We ran OFR2 on Rb₂CrF₄ [#139] and found that its electronic density of states near the Fermi level (within about 0.2 eV) is 0.129 states/eV per atom, its DOS spin polarization near EF is 99.98 % and its largest on-site spin moment is 3.741 μB.